- gas-phase reaction [GaCl]2 → 2 GaCl: CCSD(T)//PBE0-D3(BJ) heat of dissociation at 298 K 56.4 kJ mol⁻¹